Computed values

Within LAK on r2SCAN geometries, an H atom (neighbours Zn at 1.75 Å (which has 3 O), Zn at 1.82 Å (3 O); nearest O at 2.48 and 2.60 Å) at interstitial H (charge 0; as H on metal; nearest metals Zn at 1.7 Å, Zn at 1.8 Å, Ga at 3.1 Å, Zn at 3.4 Å and Ga at 3.6 Å) in low-density amorphous InGaZnO$_4$ (5.53 g/cm³) (remark: a learned potential made the glass; the structure isn't a minimum in HSE06; this form is never the stable one in HSE06) is found to have a s contribution to the local spin moment in the PAW sphere of 0.143 electrons.